Computed values

With DFT (PBE), we obtain for AgCrP2Se6 (space group Fdd2, orthorhombic) a magnetic moment per atom of 0.30 Bohr magnetons per atom. With r2SCAN meta-GGA, we obtain for Sc2Mg3Zn7 (space group P-3m1) an elastic shear modulus of 42 GPa and an elastic modulus (E) of 105 GPa. With r2SCAN meta-GGA, we obtain for CsInO2 (space group P4/nmm) an E_f of -1.62 eV/atom. Calculations on Ca4SbI5 (space group Cmmm, orthorhombic) with r2SCAN+D3 yield a calculated band gap Eg of 1.91 eV.